Computed values

| compound | case | theory | remark | computed change in the band gap (undoped host with as many electrons in jellium) [eV] | optical effective mass (undoped host with as many electrons in jellium) [m_e] | unscreened plasma energy (undoped host with as many electrons in jellium) [eV] |
|---|---|---|---|---|---|---|
| 3C-SiC:As (F-43m, 1.56% of Si sites, [As] = 7.6×10²⁰ cm⁻³) | periodic array of neutral dopants, at the undoped r2SCAN lattice, no spin-orbit coupling | HSE06 on r2SCAN geometries | this method missed its lab check | -0.034 | 0.332 | 1.77 |